Simulation summary

We ran LDA on AlN with 16.7% cation-site Lu doping in the layered-hexagonal (h-BN-type) phase, layers held planar (epitaxially strained to the (0001) plane of the wurtzite phase at -2% biaxial strain, single Al40Lu8N48 SQS) (remark: not checked against measurements) and found that its lattice parameter a is 3.125 Å and its unit-cell edge c is 4.611 Å.
When anatase TiO2 with 1 Sn for Ti in 8 formula units ((101) film at -2% biaxial strain, space group Cm, the ideal anatase cell's axes) is calculated with LDA (remark: not checked against measurements), the lattice parameter a is 3.796 Å, the lattice parameter b is 3.683 Å, the cell parameter along the c axis is 9.602 Å, the V per formula unit is 33.52 Å³ and the maximum deviation of the cell angles from 90° is 2.6 deg.
We ran HSE06 on w-Al0.67Sc0.33N with 8.33% P on the anion sublattice (unstressed, disorder represented by a single Al32Sc16P4N44 quasirandom cell) (remark: not checked against measurements) and found that its lattice parameter a is 3.318 Å and its unit-cell edge c is 5.094 Å.
We ran r2SCAN on polar orthorhombic (Pca21) ZrO2 with Gd on 6.25% of the cation sites, Ga on 6.25% of the cation sites and compensating vacancies on 3.12% of the O sites (stress-free, one quasi-random Zr28Gd2Ga2O62 cell) (remark: not checked against measurements) and found that its lattice parameter a is 5.292 Å, its lattice constant b is 5.093 Å and its unit-cell edge c is 5.128 Å.